DFT results

interstitial O₂ molecule in amorphous In-Ga-Zn oxide (In:Ga:Zn = 5:1:3), at a site beside a void where it rests at charge 0 as a triplet O2 molecule, with O bonded to Zn at 2.18 Å, Zn at 2.28 Å, and O bonded to In at 2.60 Å, Fermi level at the conduction band minimum, against O2 gas; HISS (remark: a learned potential made the glass; not checked against measurements, and a related check on crystals missed; without dispersion; one site in one model); defect formation energy, q = -1: -0.06 eV; defect formation energy, q = -2: -0.63 eV
Cl diffusion along the coincidence interface of Cu(111) with Al-terminated wurtzite AlN(0001), 13:9 surface unit cells, twist angle 13.9°, in-plane strain in AlN of -2.2% and -2.2%; DFT-PBEsol (remark: the same calculation in r2SCAN missed its lab check; an idealized interface); relative stability of substitutional Cl (energy above the lowest-energy Cl state there): 0.00 eV; E(Cl_Cu + V_Cu pair) − E(most stable Cl state there): 0.61 eV; energy difference between the Cl interstitial or interstitialcy and the most stable state of Cl there: 1.66 eV